DFT results

Compound & Space group & Theory & Result \\
\hline
Pd7GaP2Te2 & I4/mmm & DFT (r2SCAN) & per-atom electron population of the occupied P(3p) states 3.4; centroid of the occupied P 3p PDOS (E$_F$ = 0) -4.11 eV; per-atom electron population of the occupied Te(5s) states 1.8; centroid of the occupied Te 5s PDOS (E$_F$ = 0) -11.55 eV; per-atom electron population of the occupied Te(5p) states 4.1; centroid of the occupied Te 5p PDOS (E$_F$ = 0) -3.39 eV \\
tetragonal Nb$_5$Al$_2$Sb & I4/mcm & DFT (r2SCAN) & per-atom electron population of the occupied Sb(5p) states 3.3; centroid of the occupied Sb 5p PDOS (E$_F$ = 0) -4.26 eV \\
ScTiCo & P-62m & DFT (r2SCAN) & per-atom electron population of the occupied Sc(3d) states 1.9; centroid of the occupied Sc 3d PDOS (E$_F$ = 0) -1.60 eV; per-atom electron population of the occupied Ti(3d) states 3.0; centroid of the occupied Ti 3d PDOS (E$_F$ = 0) -1.56 eV; per-atom electron population of the occupied Co(3d) states 7.9; centroid of the occupied Co 3d PDOS (E$_F$ = 0) -1.73 eV \\
tetragonal BiSc$_3$Te$_2$ & I4/mmm & r2SCAN+rVV10 & per-atom electron population of the occupied Te(5s) states 1.7; centroid of the occupied Te 5s PDOS (E$_F$ = 0) -12.91 eV; per-atom electron population of the occupied Te(5p) states 4.7; centroid of the occupied Te 5p PDOS (E$_F$ = 0) -4.60 eV \\
MnNi14Ge & P4/mmm & DFT (r2SCAN) & per-atom electron population of the occupied Mn(3d) states 5.7; centroid of the occupied Mn 3d PDOS (E$_F$ = 0) -2.76 eV; per-atom electron population of the occupied Ni(3d) states 8.8; centroid of the occupied Ni 3d PDOS (E$_F$ = 0) -2.28 eV; per-atom electron population of the occupied Ge(4s) states 1.5; centroid of the occupied Ge 4s PDOS (E$_F$ = 0) -10.13 eV \\
monoclinic BaPt$_2$InSn & P2$_1$/m & DFT (r2SCAN) & per-atom electron population of the occupied In(5p) states 2.1; centroid of the occupied In 5p PDOS (E$_F$ = 0) -3.02 eV; per-atom electron population of the occupied Sn(5s) states 1.5; centroid of the occupied Sn 5s PDOS (E$_F$ = 0) -7.67 eV; per-atom electron population of the occupied Sn(5p) states 2.9; centroid of the occupied Sn 5p PDOS (E$_F$ = 0) -3.27 eV \\
monoclinic ScPd$_4$Sn & C2/m & DFT (r2SCAN) & per-atom electron population of the occupied Sn(5p) states 2.8; centroid of the occupied Sn 5p PDOS (E$_F$ = 0) -3.75 eV \\
tetragonal KNi$_2$S$_2$ & I4/mmm & DFT (r2SCAN) & per-atom electron population of the occupied K(3p) states 6.0; centroid of the occupied K 3p PDOS (E$_F$ = 0) -14.67 eV; per-atom electron population of the occupied Ni(3d) states 8.7; centroid of the occupied Ni 3d PDOS (E$_F$ = 0) -2.42 eV; per-atom electron population of the occupied S(3p) states 4.9; centroid of the occupied S 3p PDOS (E$_F$ = 0) -4.42 eV \\
monoclinic CaPt$_4$P$_6$ & C2/c & DFT (r2SCAN) & per-atom electron population of the occupied Pt(5d) states 8.8; occupied Pt 5d band center relative to the valence band maximum -3.91 eV; per-atom electron population of the occupied P(3p) states 3.6; occupied P 3p band center relative to the valence band maximum -4.09 eV \\
MgV6O5F19 & P1 & r2SCAN+U+rVV10 & per-atom electron population of the occupied V(3d) states 2.8; occupied V 3d band center relative to the valence band maximum -5.34 eV; per-atom electron population of the occupied O(2p) states 4.6; occupied O 2p band center relative to the valence band maximum -4.33 eV; per-atom electron population of the occupied F(2p) states 5.5; occupied F 2p band center relative to the valence band maximum -5.09 eV \\
orthorhombic dimanganese boride & Fddd & DFT (r2SCAN) & per-atom electron population of the occupied Mn(3d) states 5.8; centroid of the occupied Mn 3d PDOS (E$_F$ = 0) -2.80 eV; per-atom electron population of the occupied B(2p) states 2.7; centroid of the occupied B 2p PDOS (E$_F$ = 0) -4.91 eV \\
tetragonal Sc$_2$Rh$_5$B$_2$P & P4/mbm & DFT (r2SCAN) & per-atom electron population of the occupied Sc(3d) states 1.8; centroid of the occupied Sc 3d PDOS (E$_F$ = 0) -3.32 eV; per-atom electron population of the occupied Rh(4d) states 8.2; centroid of the occupied Rh 4d PDOS (E$_F$ = 0) -3.60 eV; per-atom electron population of the occupied B(2p) states 2.5; centroid of the occupied B 2p PDOS (E$_F$ = 0) -4.74 eV \\
monoclinic Tl$_3$Cu$_3$Ta$_2$S$_8$ & C2 & r2SCAN+rVV10 & per-atom electron population of the occupied S(3p) states 4.6; occupied S 3p band center relative to the valence band maximum -2.94 eV \\
tetragonal AgCuIn$_2$Se$_4$ & I$\bar{4}$ & r2SCAN+rVV10 & per-atom electron population of the occupied Ag(4d) states 9.8; occupied Ag 4d band center relative to the valence band maximum -3.57 eV; per-atom electron population of the occupied Cu(3d) states 9.8; occupied Cu 3d band center relative to the valence band maximum -1.62 eV; per-atom electron population of the occupied In(5s) states 1.0; occupied In 5s band center relative to the valence band maximum -6.55 eV \\
rhombohedral FrAmPo$_2$ & R$\bar{3}$m & r2SCAN+rVV10 & per-atom electron population of the occupied Am(6d) states 1.8; centroid of the occupied Am 6d PDOS (E$_F$ = 0) -2.95 eV; per-atom electron population of the occupied Am(5f) states 6.6; centroid of the occupied Am 5f PDOS (E$_F$ = 0) -0.64 eV; per-atom electron population of the occupied Po(6p) states 4.6; centroid of the occupied Po 6p PDOS (E$_F$ = 0) -1.56 eV \\
tetragonal Tl$_4$MnCl$_6$ & P4/mnc & r2SCAN+U+rVV10 & per-atom electron population of the occupied Tl(6s) states 1.9; occupied Tl 6s band center relative to the valence band maximum -3.24 eV; per-atom electron population of the occupied Tl(6p) states 0.8; per-atom electron population of the occupied Mn(3d) states 5.2; occupied Mn 3d band center relative to the valence band maximum -2.80 eV; per-atom electron population of the occupied Cl(3p) states 5.5 \\
NaAc2US6 & R3 & r2SCAN+rVV10 & per-atom electron population of the occupied S(3p) states 4.6; occupied S 3p band center relative to the valence band maximum -2.01 eV \\
Y3SnSe2 & Immm & r2SCAN+rVV10 & per-atom electron population of the occupied Y(4d) states 2.0; per-atom electron population of the occupied Sn(5s) states 1.3; centroid of the occupied Sn 5s PDOS (E$_F$ = 0) -7.73 eV; per-atom electron population of the occupied Sn(5p) states 3.2; centroid of the occupied Sn 5p PDOS (E$_F$ = 0) -2.01 eV; per-atom electron population of the occupied Se(4p) states 4.6 \\
tetragonal Ti$_4$TaMn$_5$ & P4/mmm & DFT (r2SCAN) & per-atom electron population of the occupied Ti(3d) states 3.0; centroid of the occupied Ti 3d PDOS (E$_F$ = 0) -1.74 eV; per-atom electron population of the occupied Ta(5d) states 4.1; centroid of the occupied Ta 5d PDOS (E$_F$ = 0) -2.61 eV; per-atom electron population of the occupied Mn(3d) states 5.9; centroid of the occupied Mn 3d PDOS (E$_F$ = 0) -1.84 eV \\
hexagonal Y$_2$CTe & P6$_3$/mmc & DFT (r2SCAN) & per-atom electron population of the occupied Y(4d) states 1.9; per-atom electron population of the occupied C(2p) states 3.4; centroid of the occupied C 2p PDOS (E$_F$ = 0) -1.59 eV; per-atom electron population of the occupied Te(5s) states 1.6; centroid of the occupied Te 5s PDOS (E$_F$ = 0) -11.48 eV; per-atom electron population of the occupied Te(5p) states 4.6 \\
rhombohedral Ba$_4$ZrTi$_3$O$_{12}$ & R$\bar{3}$m & DFT (r2SCAN) & per-atom electron population of the occupied Ba(5p) states 5.9; occupied Ba 5p band center relative to the valence band maximum -10.76 eV; per-atom electron population of the occupied Zr(4d) states 1.8; occupied Zr 4d band center relative to the valence band maximum -3.48 eV; per-atom electron population of the occupied Ti(3d) states 2.0; occupied Ti 3d band center relative to the valence band maximum -3.05 eV \\
rhombohedral PdGaO$_2$ & R$\bar{3}$m & DFT (r2SCAN) & per-atom electron population of the occupied O(2p) states 4.9; centroid of the occupied O 2p PDOS (E$_F$ = 0) -4.91 eV \\
Ni3VSeS3 & R3m & DFT (r2SCAN) & per-atom electron population of the occupied Ni(3d) states 8.7; centroid of the occupied Ni 3d PDOS (E$_F$ = 0) -2.01 eV; per-atom electron population of the occupied V(3d) states 4.0; centroid of the occupied V 3d PDOS (E$_F$ = 0) -2.78 eV; per-atom electron population of the occupied Se(4p) states 4.5; centroid of the occupied Se 4p PDOS (E$_F$ = 0) -3.82 eV \\
orthorhombic LaZn$_2$Al & Cmcm & DFT (r2SCAN) & per-atom electron population of the occupied La(5d) states 2.8; centroid of the occupied La 5d PDOS (E$_F$ = 0) -2.26 eV; per-atom electron population of the occupied La(4f) states 0.2; centroid of the occupied La 4f PDOS (E$_F$ = 0) -1.54 eV; per-atom electron population of the occupied Zn(3d) states 9.9; centroid of the occupied Zn 3d PDOS (E$_F$ = 0) -7.49 eV \\